Calculated properties

Si, substitutional Cu atom, total magnetization (μB): 0 for q = -1, 1 for q = -2; DD-r2SCAN + one-dimensional multiphonon theory with HSE06 coupling (remark: the spin is unsure; such values missed their lab check badly, and real capture can be far faster); electron capture cross-section σ_n at 300 K via direct multiphonon emission, defect charge q = -1 before capture: 1.9e-17 cm²
ZnGaInO4 (No. 10), Zn-site Li next to an In vacancy defect, ordered cation arrangement, at the In site with 6 O nearest neighbours, mean distance 2.19 Å, net magnetization 2 μB in charge state 0 and 1 μB in charge state -1; HISS + one-dimensional multiphonon theory with HSE06 coupling (remark: the same atoms are lower as another defect; such values missed their lab check badly, and real capture can be far faster); electron capture cross-section σ_n at 300 K via direct multiphonon emission, defect charge q = 0 before capture: 4.5e-18 cm²
monoclinic ZrO2, Zr-site Hg, total magnetization (μB): 1 for q = -3, 0 for q = -4; r2SCAN + one-dimensional multiphonon theory with HSE06 coupling (remark: one charge is never the lowest (negative U); it has rearranged away from the named sites; other routes probably dominate; the repulsion is overstated; such values missed their lab check badly, and real capture can be far faster); electron capture cross-section σ_n at 300 K via direct multiphonon emission, defect charge q = -3 before capture: 4.2e-22 cm²
beta-Si3N4, N-site P, 3-fold Si-coordinated N site, mean distance 1.74 Å, total magnetic moment 1 μB for q = -1 and 0 μB for q = -2, metastable configuration for q = -1; r2SCAN + one-dimensional multiphonon theory with HSE06 coupling (remark: one charge is never the lowest (negative U); depends on where the coupling is taken; such values missed their lab check badly, and real capture can be far faster); electron capture cross-section σ_n at 300 K via direct multiphonon emission, defect charge q = -1 before capture: 3.3e-18 cm²
baddeleyite-type HfO2, O-site C, 3-fold Hf-coordinated O site, mean distance 2.08 Å, total magnetic moment 1 μB for q = +1 and 0 μB for q = 0, metastable configuration for q = 0; r2SCAN + one-dimensional multiphonon theory with HSE06 coupling (remark: it has rearranged away from the named sites; one charge is never the lowest (negative U); the carrier changes its orbital on the way; other routes probably dominate; depends on where the coupling is taken; such values missed their lab check badly, and real capture can be far faster); electron capture cross-section σ_n at 300 K via direct multiphonon emission, defect charge q = +1 before capture: 7.1e-17 cm²
4H-SiC (No. 186), native C interstitial, spin-polarized, total moment 2 μB at charge state 0 and 1 μB at charge state -1, not the lowest-energy structure but a metastable one at charge state -1; DD-r2SCAN + one-dimensional multiphonon theory with HSE06 coupling (remark: the spin is unsure; such values missed their lab check badly, and real capture can be far faster); electron capture cross-section σ_n at 300 K via direct multiphonon emission, defect charge q = 0 before capture: 1.7e-15 cm²
sapphire (Al2O3), Al-site Os, total magnetization (μB): 2 for q = +1, 1 for q = 0; HSE06 + one-dimensional multiphonon theory (remark: from an extrapolated curve; other routes probably dominate; such values missed their lab check badly, and real capture can be far faster); hole capture cross-section σ_p at 300 K via direct multiphonon emission, defect charge q = 0 before capture: 1.4e-24 cm²; hole capture cross-section σ_p at 150 K via direct multiphonon emission, defect charge q = 0 before capture: 1e-24 cm²; hole capture cross-section σ_p at 450 K via direct multiphonon emission, defect charge q = 0 before capture: 4.3e-24 cm²; hole capture coefficient C_p at 300 K by direct multiphonon capture, initial charge state 0: 1.1e-17 cm³/s; E_a of the hole-capture cross-section σ_p(T) around 300 K (initial charge state q = 0): 0.04 eV
AlN, Al-site Hg, total magnetization (μB): 2 for q = +1, 1 for q = 0; DD-r2SCAN + one-dimensional multiphonon theory with HSE06 coupling (remark: from an extrapolated curve; other routes probably dominate; such values missed their lab check badly, and real capture can be far faster); hole capture cross-section σ_p at 300 K via direct multiphonon emission, defect charge q = 0 before capture: 3.6e-18 cm²
Ge, substitutional Ru atom, total magnetization (μB): 0 for q = 0, 1 for q = -1; DD-r2SCAN + one-dimensional multiphonon theory with HSE06 coupling (remark: one charge would lose its carrier to a band; such values missed their lab check badly, and real capture can be far faster); electron capture cross-section σ_n at 300 K via direct multiphonon emission, defect charge q = 0 before capture: 8.7e-16 cm²
GaN, Ga-site Ag, spin-polarized, total moment 1 μB at charge state -1 and 0 μB at charge state -2, not the lowest-energy structure but a metastable one at charge state -1; r2SCAN + one-dimensional multiphonon theory with HSE06 coupling (remark: the carrier changes its orbital on the way; other routes probably dominate; depends on where the coupling is taken; such values missed their lab check badly, and real capture can be far faster); electron capture cross-section σ_n at 300 K via direct multiphonon emission, defect charge q = -1 before capture: 1.8e-22 cm²
hexagonal La2O3 (P-3m1), vacancy of O, on the O site with 6 La neighbours at a mean 2.73 Å, net spin 1 μB at charge +1 and 0 μB at charge 0; DD-r2SCAN + one-dimensional multiphonon theory with HSE06 coupling (remark: other routes probably dominate; such values missed their lab check badly, and real capture can be far faster); electron capture cross-section σ_n at 300 K via direct multiphonon emission, defect charge q = +1 before capture: 1.2e-16 cm²
GaAs, Ga-site Ru, total magnetization (μB): 1 for q = 0, 2 for q = -1; DD-r2SCAN + one-dimensional multiphonon theory with HSE06 coupling (remark: the spin is unsure; from an extrapolated curve; depends on where the coupling is taken; such values missed their lab check badly, and real capture can be far faster); electron capture cross-section σ_n at 300 K via direct multiphonon emission, defect charge q = 0 before capture: 3.9e-19 cm²